Computed values

## FeNi2LiO4 [#139]
r2SCAN+U, Reuss's bound at 300 K results
r2SCAN+U Reuss bulk modulus BR at 300 K: 172.7 GPa